[PBE] hexagonal LuNi2C [P6222]: largest local magnetic moment (spin contribution) = 0.000 Bohr magnetons
[PBE+U] monoclinic Na2MnVO4 [C2/m]: largest local magnetic moment (spin contribution) = 4.550 Bohr magnetons
[revPBE] titanium(III) chloride (TiCl3), 2D sheet: largest local magnetic moment (spin contribution) = 0.760 Bohr magnetons
[r2SCAN] Rb2MnHgF6 [I4/mmm]: largest local magnetic moment (spin contribution) = 4.530 Bohr magnetons
[PBEsol] tetragonal Cs6CoZnCl10 [I-42m], -2.4% strain applied along the [110] axis: largest local magnetic moment (spin contribution) = 2.381 Bohr magnetons, strain energy Es = 1.272 meV/atom, applied uniaxial stress (σ > 0 for tension) = -0.454 GPa
[PBE] monoclinic CsCrP2Se7 [C2], under 1 GPa pressure: largest local magnetic moment (spin contribution) = 2.829 Bohr magnetons
[PBE] ZrCrCo2 [P63mc]: largest local magnetic moment (spin contribution) = 1.530 Bohr magnetons
[LDA (VWN)+U] CoCl2, sheet, +4% uniaxial strain along a shortest lattice vector: largest local magnetic moment (spin contribution) = 2.666 Bohr magnetons